TiCu5 in F-43m, +0.5% uniaxial strain parallel to [110] / r²SCAN+D3(BJ) / cell volume per atom: 12 A^3/atom
SrHOBr in P63mc / SevenNet-0 (machine-learned potential) / E_f: -2.1 eV atom⁻¹
Ru9Co in P-6m2 / PET-OMat-S (machine-learned potential) / E_f: 0.0 eV atom⁻¹
spinel CdGa2O4, under 4 GPa / CHGNet 0.3.0 (machine-learned potential) / speed of sound (longitudinal, polycrystalline): 5.782 km/s / polycrystalline transverse sound velocity: 2.315 km/s / θD from elastic constants: 344.4 K
PtCu in P213 / DFT-HSE06 / cell volume per atom: 14 A^3/atom
Ba2Ni2Pd2Sb3 in I-4m2 / DFT-r2SCAN / elastic constant C33: 119.8 GPa / elastic constant C44: 26.57 GPa / polycrystalline Poisson's ratio ν (Hill average): 0.319 / speed of sound (longitudinal, polycrystalline): 3.886 km/s / polycrystalline transverse sound velocity: 2.005 km/s / θD from elastic constants: 230.1 K
FePt2Co in Pmmm / DFT-HSE06 / lowest zone-center optical phonon frequency (negative if imaginary): 66.62 cm-1
PbHfS3 in R-3, [11-20], [0001] shear strain component = +1.5% / DFT-HSE06 / avg. NN distance rNN: 2.577 Å / shortest S–neighbor distance in the first coordination shell: 2.511 Å / distance from sulfur to the furthest atom in its first coordination sphere: 2.576 Å
MoWO5 in C2/c / DFT-PBEsol / E_f: -2.0 eV atom⁻¹
ordered Cd0.25Hg0.25Zn0.5Te in Pm / GW (G0W0 from PBEsol) / theoretical direct band gap: 1.189 eV
Hf6Ga2C in P4/mmm / PET-OMat-S (machine-learned potential) / elastic constant C44: 67.76 GPa / polycrystalline Poisson's ratio ν (Hill average): 0.289 / speed of sound (longitudinal, polycrystalline): 4.115 km/s / polycrystalline transverse sound velocity: 2.243 km/s / θD from elastic constants: 280.4 K
BaIn4GeSi2 in P4/mmm, lattice parameters set to BaMg4GeSi2 values / DFT-PBEsol / theoretical bandgap: 0.0 eV
Ge3Si6C in R3m / LAK / N(E) within ~0.2 eV of EF: 0.030 states/eV per atom
Mo2Ag2CoAl3 in P4mm / PET-OMat-S (machine-learned potential) / G_Hill: 55.07 GPa / VRH-averaged elastic modulus E: 145.6 GPa / elastic constant C11: 183.6 GPa / elastic constant C12: 146.1 GPa / elastic constant C13: 95.42 GPa / elastic constant C33: 189.9 GPa
CaIn2O4 in Fd-3m / r²SCAN+D3(BJ) (remark: doubtful) / directionally averaged hole effective mass (harmonic mean): 1.811 m_e
Mg6PbO8 in Fm-3m / DFT-r2SCAN / cell volume per atom: 11 A^3/atom